Q: What does HSE06 on r2SCAN+rVV10 geometries give for B-substituted wurtzite AlN (16.7% cation-site substitution) (stress-free, one quasi-random Al40B8N48 cell) (remark: this method missed its lab check)?
A: The calculated band-gap energy (counting any defect levels) is 5.76 eV.

Task: estimate the HSE06 on r2SCAN+rVV10 geometries result for non-polar orthorhombic (Pbcn) HfO2 with Ca on 3.12% of the cation sites, compensating vacancies on 1.56% of the O sites and uncompensated vacancies on 1.56% of the O sites (stress-free, one quasi-random Hf31CaO62 cell) (remark: not checked against measurements).
Answer: calculated band-gap energy (counting any defect levels) 2.36 eV

Task: estimate the r2SCAN+rVV10 result for aluminum-doped HfO2, monoclinic P21/c polymorph, 6.25% cation-site substitution, 1.56% of O sites vacant as compensation (clamped to the polar phase's (001) plane at 0% biaxial strain, in its own lowest orientation, one quasi-random Hf30Al2O63 cell) (remark: not checked against measurements).
Answer: calculated band-gap energy (counting any defect levels) 4.57 eV

Task: estimate the GGA-PBEsol result for vacancy-compensated Sc-doped Pca2₁ Hf0.5Zr0.5O2, Sc on 6.25% of cation sites and vacancies on 1.56% of O sites ((111) film at +2% biaxial strain, one quasi-random Hf15Zr15Sc2O63 cell) (remark: not checked against measurements).
Answer: calculated band-gap energy (counting any defect levels) 3.53 eV

Task: estimate the HSE06 on r2SCAN+rVV10 geometries result for wurtzite AlN with Mg on 8.33% of the cation sites and Zr on 8.33% of the cation sites (stress-free, one quasi-random Al40Mg4Zr4N48 cell) (remark: this method missed its lab check).
Answer: calculated band-gap energy (counting any defect levels) 3.73 eV

Q: What does HSE06 on r2SCAN+rVV10 geometries give for wurtzite AlN with Mg on 16.7% of the cation sites and Ti on 16.7% of the cation sites ((0001) film at +3% biaxial strain, one quasi-random Al32Mg8Ti8N48 cell) (remark: this method missed its lab check)?
A: The calculated band-gap energy (counting any defect levels) is 2.67 eV.

Task: estimate the r2SCAN+rVV10 result for Sn-substituted anatase TiO2 (1 Sn on Ti sites per 8 formula units) ((101) film at +2% biaxial strain, space group Cm) (remark: not checked against measurements).
Answer: calculated band-gap energy 2.59 eV

Task: estimate the HSE06 result for La/F co-substituted tetragonal HfO2 of space group P42/nmc, with La on 3.12% of cation sites and F on 1.56% of anion sites (stress-free, one quasi-random Hf31LaO63F cell) (remark: not checked against measurements; the tetragonal cell is distorted, and is tetragonal only on average).
Answer: calculated band-gap energy (counting any defect levels) 6.28 eV

Q: What does r2SCAN+rVV10 give for (Ca, Zr)-codoped w-Al0.75Sc0.25N with Ca on 2.08% and Zr on 2.08% of cation sites (stress-free, one quasi-random Al34Sc12ZrCaN48 cell) (remark: the same calculation in HSE06 missed its lab check)?
A: The calculated band-gap energy (counting any defect levels) is 3.75 eV.

Q: What does r²SCAN give for gadolinium and niobium co-doped ZrO2, antipolar orthorhombic phase (Pbca), at 3.12% and 3.12% of cation sites, respectively (stress-free, one quasi-random Zr30GdNbO64 cell) (remark: not checked against measurements; 4f levels left out)?
A: The calculated band-gap energy (counting any defect levels) is 3.63 eV.

Q: What does PBEsol with spin-orbit coupling give for a two-dimensional SnSe monolayer with the SnS-type lattice (relaxed from a polar start) (remark: not checked against measurements; it has no polar well)?
A: The calculated band-gap energy is 0.60 eV.

Q: What does HSE06 on r2SCAN+rVV10 geometries give for strontium-doped ZrO2, monoclinic P21/c polymorph, 6.25% cation-site substitution, 3.12% of O sites vacant as compensation (clamped to the polar phase's (001) plane at +2% biaxial strain, in its own lowest orientation, one quasi-random Zr30Sr2O62 cell) (remark: not checked against measurements; the monoclinic phase is strongly distorted)?
A: The calculated band-gap energy (counting any defect levels) is 4.94 eV.